{"formula": "wurtzite AlN", "case": "Ca on the Al site adjacent to Sc on the Al site, charge +1, spin 1, about Cs symmetry, nucleus: N with 3 Al at 1.90 to 1.94 Å and 1 Ca at 2.22 Å, with the most spin, mean of 2 alike", "xc": "DD-PBE0 on HSE06 geometries", "isotropic ¹⁴N hfcc [MHz]": 11.3, "¹⁴N anisotropic hyperfine constant b (A∥ = a + 2b) [MHz]": 17.9, "¹⁴N nuclear quadrupole coupling constant [MHz]": 5.18, "site spin magnetisation (Voronoi-cell integration) [electrons]": 0.753}
{"formula": "c-BN", "case": "B-on-N antisite defect, charge +1, spin 1/2, about Cs symmetry, nucleus: N with 4 B at 1.54 to 1.59 Å, 2.39 Å from the atom with the most spin", "xc": "PBEsol on HSE06 geometries", "remark": "the ground state is unsure", "isotropic ¹⁴N hfcc [MHz]": 6.67, "¹⁴N anisotropic hyperfine constant b (A∥ = a + 2b) [MHz]": 2.87, "¹⁴N nuclear quadrupole coupling constant [MHz]": 0.68, "site spin magnetisation (Voronoi-cell integration) [electrons]": 0.044}
{"formula": "Si2N2O", "sg": "Cmc21", "case": "Al on Si's site next to B on Si's site, charge +1, spin 3/2, about C1 symmetry, nucleus: N with 1 B at 1.59 Å, 1 Si at 1.78 Å and 1 Al at 1.89 Å, with the most spin", "xc": "DD-PBE0 on HSE06 geometries", "isotropic ¹⁴N hfcc [MHz]": 10.2, "¹⁴N anisotropic hyperfine constant b (A∥ = a + 2b) [MHz]": 13.3, "¹⁴N nuclear quadrupole coupling constant [MHz]": 4.77, "site spin magnetisation (Voronoi-cell integration) [electrons]": 0.853}
{"formula": "wurtzite GaN", "case": "Fe on the Ga site adjacent to Mg on the Ga site, charge -1, spin 5/2, about Cs symmetry, nucleus: N with 3 Ga at 1.94 Å and 1 Fe at 1.98 Å, 1.98 Å from the atom with the most spin, mean of 2 alike", "xc": "PBEsol on HSE06 geometries", "isotropic ¹⁴N hfcc [MHz]": 4.33, "¹⁴N anisotropic hyperfine constant b (A∥ = a + 2b) [MHz]": 1.00, "¹⁴N nuclear quadrupole coupling constant [MHz]": -0.80, "site spin magnetisation (Voronoi-cell integration) [electrons]": 0.190}
{"formula": "ordered Hf₀.₅Zr₀.₅O₂", "sg": "Pc", "case": "Ga on the Hf site adjacent to N on the O site, polar orthorhombic phase, Hf and Zr in alternate (001) planes, charge +1, spin 1/2, on the O site with 2 Hf and 1 Zr at a mean 2.11 Å, about C1 symmetry, nucleus: N with 1 O at 1.38 Å, 1 Ga at 1.92 Å and 1 Zr at 2.40 Å, part of the defect and with the most spin", "xc": "HSE06", "isotropic ¹⁴N hfcc [MHz]": 36.1, "¹⁴N anisotropic hyperfine constant b (A∥ = a + 2b) [MHz]": 41.4, "¹⁴N nuclear quadrupole coupling constant [MHz]": -5.35, "ηQ": 0.70, "site spin magnetisation (Voronoi-cell integration) [electrons]": 0.795, "spin-up minus spin-down s occupation in the atom's PAW sphere [electrons]": 0.023}
{"formula": "β-Si3N4", "sg": "P63/m", "case": "Hg on Si's site, charge -3, spin 1/2, about Cs symmetry, nucleus: N with 3 Si at 1.74 to 1.79 Å, 2.61 Å from the atom with the most spin", "xc": "PBEsol on HSE06 geometries", "remark": "this charge is never the stable one", "isotropic ¹⁴N hfcc [MHz]": 7.11, "¹⁴N anisotropic hyperfine constant b (A∥ = a + 2b) [MHz]": 4.43, "¹⁴N nuclear quadrupole coupling constant [MHz]": -1.82, "site spin magnetisation (Voronoi-cell integration) [electrons]": 0.089}